* WSe2 (P63/mmc), N migration by the interstitial mechanism, bulk 2H, charge 0, unpaired electrons: 1: hybrid DFT (HSE06) E_mig within the (0 0 1) plane 2.16 eV
* alpha-Zr (P6₃/mmc), migration of the Zr vacancy, path: the easiest: r2SCAN on a learned potential's paths activation energy for migration 0.68 eV